Computed values

VSrAsO6 (space group P312) by r²SCAN → heat of formation -2.3 eV per atom
MoTi5 (space group P-3m1) by r2SCAN+SOC → heat of formation 0.0 eV per atom
In4SnGeS2 (space group I-4) by PBEsol → heat of formation -0.2 eV per atom
TlCu4Mg (space group F-43m) by HSE06 → heat of formation 0.0 eV per atom
Zr2HfSe3S3 (space group P1) by rVV10 → heat of formation -1.5 eV per atom
Cd2GeS4 (space group I-4) by PBEsol → heat of formation -0.5 eV per atom
SrNa2SbH (space group P4/mmm) by RPA@r2SCAN → heat of formation -0.7 eV per atom
Sn2Si3C4Ge (space group P3m1) by OFR2 (remark: doubtful: it includes the strain energy of another functional's geometry) → heat of formation 0.4 eV per atom
Ag2Hf2ScY (space group P-1) by PBEsol → heat of formation -0.1 eV per atom
In2MgSe4 (space group I-4) by PET-MAD-S 1.6 (machine-learned potential) → heat of formation -0.9 eV per atom
InGeO3 (space group P-31m) by rVV10 → heat of formation -1.6 eV per atom
Ga3CuP2S2 (space group P-4m2) by AM05 → heat of formation -0.5 eV per atom
SnBaF4 (space group P4/mmm) by PBEsol → heat of formation -3.1 eV per atom
CuNi2Si (space group I4/mmm) by HSE06 (remark: doubtful: it includes the strain energy of another functional's geometry) → heat of formation -0.3 eV per atom
Ti2SiO (space group R3m) by MACE-MPA-0 (machine-learned potential) (remark: doubtful: it relaxed to a cell whose proportions differ from the given one's by over 8%) → heat of formation -1.4 eV per atom
AgRu2Ta (space group I-4m2) by r²SCAN → heat of formation 0.2 eV per atom